Computed values

disulfur difluoride (C2) was studied in r2SCAN+D4, where its E_f equals -0.95 eV atom⁻¹.